Calculated properties

Compound  Space group  System  Theory  Remark  Result
PtP2SnSe6  C2  -  rev-vdW-DF2  -  shortest distance from Sn to its first shell of neighbours 2.858 Å; longest distance from Sn to its first shell of neighbours 3.270 Å
Bi4AuSn4Cu  C2  -  DFT-PBE  -  shortest distance from Sn to its first shell of neighbours 2.794 Å; longest distance from Sn to its first shell of neighbours 3.386 Å
Sn3Ge5  Pm  -  DFT-r2SCAN  -  shortest distance from Sn to its first shell of neighbours 2.608 Å; longest distance from Sn to its first shell of neighbours 2.798 Å
Sn3Sb4  P63/m  at 4.5 GPa  DFT-PBEsol  doubtful  shortest distance from Sn to its first shell of neighbours 3.148 Å
Pb3Sn2S5  C2/m  +3.38% shear strain between [100] and [010]  DFT-r2SCAN  doubtful: the cells may differ in a second way, such as a distortion that only some of them made, so their differences needn't come from the stated change  shortest distance from Sn to its first shell of neighbours 2.634 Å
Ag3Cu3Sn2  Pm  -  DFT-r2SCAN  -  shortest distance from Sn to its first shell of neighbours 2.697 Å; longest distance from Sn to its first shell of neighbours 3.098 Å
ordered SnS0.6Se1.4  Cm  -  PBE+D3(BJ)  -  shortest distance from Sn to its first shell of neighbours 2.592 Å; longest distance from Sn to its first shell of neighbours 2.731 Å
SnCSi2O8  C2  -  DFT-PBE  -  shortest distance from Sn to its first shell of neighbours 1.961 Å; longest distance from Sn to its first shell of neighbours 1.994 Å
Si4GeC2Sn  Pm  -  DFT-PBEsol  -  shortest distance from Sn to its first shell of neighbours 2.222 Å; longest distance from Sn to its first shell of neighbours 2.222 Å
SnHfZn2O6  P21/c  -  DFT-PBEsol  -  shortest distance from Sn to its first shell of neighbours 2.040 Å; longest distance from Sn to its first shell of neighbours 2.121 Å